Hf3S4SeTe in Cm, Bi substituting for Se, 1 in 4; HSE06+D3(BJ); calculated energy of the lowest unoccupied state relative to the highest occupied state: 0.000 eV
Ge3NiPt2Ti3(11-20) surface in P3m1, film thickness 6.2 Å; N12-SX (remark: doubtful); work function: 4.09 eV
K3S4W in I-43m; PBEsol (remark: without LO-TO splitting); highest Γ-point phonon frequency: 427 cm^-1
YAuSi in P63/mmc, neutral Y vacancy, 24-atom cell, from the pure elements; HSE06 (remark: doubtful: it includes the strain energy of another functional's geometry); ΔEf: 4.48 eV
F4Zr, Va_{F} (q = 0) defect in a sheet, cell size N_atoms = 40; optB88-vdW; E_vac − E_VBM: 3.96 eV
B8Cr3W3 in P-1; BEEF-vdW (remark: doubtful: it includes the strain energy of another functional's geometry); mixing enthalpy with respect to Immm Cr3B4 and Immm W3B4: 3.678 meV/atom
HfZrTaNbSn2 in C2; optPBE-vdW; V/N: 21.4 Å^3/atom
O8Re2Zn in P-3m1, freestanding sheet, layer number N = 1; HSE06+D3(BJ) (remark: doubtful: it includes the strain energy of another functional's geometry); formation energy from the elements: -1.34 eV per atom